{"compound": "Y4Cu2AuSb8 (yttrium copper gold antimonide)", "space_group": "I-42m", "method": "r²SCAN", "plasma energy [eV]": 4.69, "root mean square (RMS) electron velocity on the Fermi surface [×10⁵ m/s]": 7.91, "bulk resistivity × electron mean free path [×10⁻¹⁶ Ω m²]": 19.9, "minimum plasma frequency [eV]": 2.74, "ωp,max [eV]": 5.40, "ρ × λ (best axis) [×10⁻¹⁶ Ω m²]": 16.1}
{"compound": "La2Au2Sb (lanthanum gold antimonide)", "space_group": "P4/mbm", "method": "r²SCAN+rVV10", "plasma energy [eV]": 3.41, "root mean square (RMS) electron velocity on the Fermi surface [×10⁵ m/s]": 5.18, "bulk resistivity × electron mean free path [×10⁻¹⁶ Ω m²]": 23.2, "minimum plasma frequency [eV]": 3.25, "ωp,max [eV]": 3.72, "ρ × λ (best axis) [×10⁻¹⁶ Ω m²]": 18.9}
{"compound": "Sc3PdN", "space_group": "Cmcm", "method": "r²SCAN", "plasma energy [eV]": 2.70, "root mean square (RMS) electron velocity on the Fermi surface [×10⁵ m/s]": 2.81, "bulk resistivity × electron mean free path [×10⁻¹⁶ Ω m²]": 20.3, "minimum plasma frequency [eV]": 1.74, "ωp,max [eV]": 3.56, "ρ × λ (best axis) [×10⁻¹⁶ Ω m²]": 12.7}
{"compound": "Gd-Cu-Ga compound GdCuGa3", "space_group": "I4mm", "method": "r²SCAN", "plasma energy [eV]": 4.53, "root mean square (RMS) electron velocity on the Fermi surface [×10⁵ m/s]": 7.11, "bulk resistivity × electron mean free path [×10⁻¹⁶ Ω m²]": 19.1, "minimum plasma frequency [eV]": 3.15, "ωp,max [eV]": 5.08, "ρ × λ (best axis) [×10⁻¹⁶ Ω m²]": 16.2}
{"compound": "SrPdSb", "space_group": "P-6m2", "method": "r²SCAN+rVV10", "plasma energy [eV]": 4.75, "root mean square (RMS) electron velocity on the Fermi surface [×10⁵ m/s]": 6.97, "bulk resistivity × electron mean free path [×10⁻¹⁶ Ω m²]": 16.1, "minimum plasma frequency [eV]": 3.03, "ωp,max [eV]": 5.41, "ρ × λ (best axis) [×10⁻¹⁶ Ω m²]": 13.6}
{"compound": "Ag-Zn-Ga compound AgZnGa6", "space_group": "C2/m", "method": "r²SCAN", "plasma energy [eV]": 6.56, "root mean square (RMS) electron velocity on the Fermi surface [×10⁵ m/s]": 9.88, "bulk resistivity × electron mean free path [×10⁻¹⁶ Ω m²]": 11.9, "minimum plasma frequency [eV]": 5.63, "ωp,max [eV]": 7.13, "ρ × λ (best axis) [×10⁻¹⁶ Ω m²]": 10.3}
{"compound": "Eu2PtSi3 (europium platinum silicide)", "space_group": "P6/mmm", "method": "r²SCAN", "plasma energy [eV]": 2.37, "root mean square (RMS) electron velocity on the Fermi surface [×10⁵ m/s]": 2.41, "bulk resistivity × electron mean free path [×10⁻¹⁶ Ω m²]": 25.0, "minimum plasma frequency [eV]": 2.35, "ωp,max [eV]": 2.40, "ρ × λ (best axis) [×10⁻¹⁶ Ω m²]": 23.8}
{"compound": "Mg-Ru-Sn compound MgRu4Sn3", "space_group": "I4/mmm", "method": "r²SCAN", "plasma energy [eV]": 5.56, "root mean square (RMS) electron velocity on the Fermi surface [×10⁵ m/s]": 8.18, "bulk resistivity × electron mean free path [×10⁻¹⁶ Ω m²]": 13.2, "minimum plasma frequency [eV]": 5.26, "ωp,max [eV]": 5.70, "ρ × λ (best axis) [×10⁻¹⁶ Ω m²]": 12.5}
{"compound": "Nb4SnC2Bi", "space_group": "P-6m2", "method": "r²SCAN", "plasma energy [eV]": 4.98, "root mean square (RMS) electron velocity on the Fermi surface [×10⁵ m/s]": 5.70, "bulk resistivity × electron mean free path [×10⁻¹⁶ Ω m²]": 13.0, "minimum plasma frequency [eV]": 3.88, "ωp,max [eV]": 5.44, "ρ × λ (best axis) [×10⁻¹⁶ Ω m²]": 10.9}
{"compound": "Y-Ni compound Y3Ni4", "space_group": "Immm", "method": "r²SCAN", "plasma energy [eV]": 3.15, "root mean square (RMS) electron velocity on the Fermi surface [×10⁵ m/s]": 3.07, "bulk resistivity × electron mean free path [×10⁻¹⁶ Ω m²]": 17.1, "minimum plasma frequency [eV]": 1.89, "ωp,max [eV]": 3.93, "ρ × λ (best axis) [×10⁻¹⁶ Ω m²]": 12.6}
{"compound": "NiPdTaTe3 (nickel palladium tantalum telluride)", "space_group": "P21/m", "method": "r²SCAN+rVV10", "plasma energy [eV]": 2.17, "root mean square (RMS) electron velocity on the Fermi surface [×10⁵ m/s]": 3.44, "bulk resistivity × electron mean free path [×10⁻¹⁶ Ω m²]": 39.7, "minimum plasma frequency [eV]": 0.70, "ωp,max [eV]": 3.36, "ρ × λ (best axis) [×10⁻¹⁶ Ω m²]": 17.6}
{"compound": "Cr-Co compound CrCo5", "space_group": "C2/m", "method": "r²SCAN", "plasma energy [eV]": 4.89, "root mean square (RMS) electron velocity on the Fermi surface [×10⁵ m/s]": 3.23, "bulk resistivity × electron mean free path [×10⁻¹⁶ Ω m²]": 7.65, "minimum plasma frequency [eV]": 4.32, "ωp,max [eV]": 5.22, "ρ × λ (best axis) [×10⁻¹⁶ Ω m²]": 6.58}
{"compound": "Hf2Zn3", "space_group": "Cmcm", "method": "r²SCAN", "plasma energy [eV]": 3.85, "root mean square (RMS) electron velocity on the Fermi surface [×10⁵ m/s]": 3.96, "bulk resistivity × electron mean free path [×10⁻¹⁶ Ω m²]": 14.2, "minimum plasma frequency [eV]": 2.27, "ωp,max [eV]": 4.99, "ρ × λ (best axis) [×10⁻¹⁶ Ω m²]": 9.62}
{"compound": "BaPa2F11", "space_group": "Ibam", "method": "r²SCAN", "plasma energy [eV]": 0.13, "root mean square (RMS) electron velocity on the Fermi surface [×10⁵ m/s]": 0.17, "bulk resistivity × electron mean free path [×10⁻¹⁶ Ω m²]": 486, "minimum plasma frequency [eV]": 0.05, "ωp,max [eV]": 0.18, "ρ × λ (best axis) [×10⁻¹⁶ Ω m²]": 284}
{"compound": "AsS3Se2Th6", "space_group": "C2/m", "method": "r²SCAN", "plasma energy [eV]": 4.33, "root mean square (RMS) electron velocity on the Fermi surface [×10⁵ m/s]": 5.66, "bulk resistivity × electron mean free path [×10⁻¹⁶ Ω m²]": 15.9, "minimum plasma frequency [eV]": 3.89, "ωp,max [eV]": 4.55, "ρ × λ (best axis) [×10⁻¹⁶ Ω m²]": 14.4}
{"compound": "Ag5Al2", "space_group": "C2/c", "method": "r²SCAN", "plasma energy [eV]": 6.72, "root mean square (RMS) electron velocity on the Fermi surface [×10⁵ m/s]": 10.5, "bulk resistivity × electron mean free path [×10⁻¹⁶ Ω m²]": 11.9, "minimum plasma frequency [eV]": 6.46, "ωp,max [eV]": 7.02, "ρ × λ (best axis) [×10⁻¹⁶ Ω m²]": 10.9}